DFT results

Calculations on an O atom (bonded to 2 In and 1 Ga; 1.82 Å from the defect) at interstitial H (charge -1; as a hydroxyl; nearest metals In at 2.4 Å, In at 2.5 Å, Ga at 2.6 Å, Zn at 2.7 Å and Zn at 2.8 Å) in In-Ga-Zn oxide (amorphous, 3:1:2 metal atomic ratio) with HSE06 on r2SCAN geometries (remark: such values missed their lab check; a learned potential made the glass; metals trap two of the electrons, and in HSE06 such forms are almost never as stable as charge +1) yield a quadrupole coupling C_Q of ¹⁷O of 5.29 MHz.